First-principles data

Compound  Symmetry  System  Method  Remark  Result
tetragonal KLaSn2O6  P4/mmm  biaxially strained by +1.5% in the (110) plane  PBEsol  -  theoretical E_g (direct) 2.059 eV
rhombohedral CdZnSn2O6  R3  -  MACE-MPA-0+D3(BJ) (machine-learned potential)  without LO-TO splitting  highest Γ-point phonon frequency 603 cm-1
tetragonal Cs2ScAgCl6  P4/mmm  P4/mmm ordering, 33% unlike pairs  HSE06  doubtful: it includes the strain energy of another functional's geometry  energy relative to the ordered Fm-3m structure 73.11 meV/atom
PbI2  -  sheet, -1% biaxial strain in its plane  PBE0@PBE  -  theoretical electronic band gap 3.96 eV
rhombohedral NaLiNb2O6  R3  at 12 GPa  PBE  -  a 5.220 Å; c-axis lattice parameter 13.59 Å; ρ_calc 4.843 g cm⁻³; average nearest-neighbor distance 1.931 Å; shortest Na–neighbor distance in the first coordination shell 2.189 Å; maximum first-shell bond length around sodium 2.451 Å
Sn2GeSiO8  Pm  +1.5% biaxial strain in the (001) plane  PBEsol  -  hole eff. mass (directional harmonic avg.) 1.502 m₀; strain energy per atom 4.200 meV/atom; avg. in-plane stress (+ = tension) 4.533 GPa
TiTaNbC3  P3m1  +1.5% biaxial strain in the (10-10) plane  MACE-MPA-0 (machine-learned potential)  -  strain energy per atom 9.392 meV/atom; avg. in-plane stress (+ = tension) 8.986 GPa
tetragonal MgNb2S6  P4_2/mnm  -  PBE  -  formation energy from the elements -0.86 eV atom⁻¹
SnCdSSe  R3m  -  PBE  doubtful: it includes the strain energy of another functional's geometry  formation energy from the elements -0.41 eV atom⁻¹
trigonal Pb2SnS3  P-3m1  -  PBEsol  -  formation energy from the elements -0.53 eV atom⁻¹
orthorhombic Zr2Mo2InTe8  Imm2  biaxially strained by -0.5% in the (001) plane  PBE  -  a 7.775 Å; b-axis lattice constant 8.307 Å; c-axis lattice parameter 11.62 Å; ρ_calc 6.682 g cm⁻³; average nearest-neighbor distance 2.764 Å; shortest Mo–neighbor distance in the first coordination shell 2.697 Å
trigonal InGa2BSb4  P3m1  -  PET-OMat-S (machine-learned potential)  -  V/N 28.5 Å³ per atom